DFT results

crystal & symmetry & functional & formation energy from the elements [eV atom⁻¹] \\
\hline
orthorhombic Li2NaBN2 & Pnnm & r2SCAN & -0.88 \\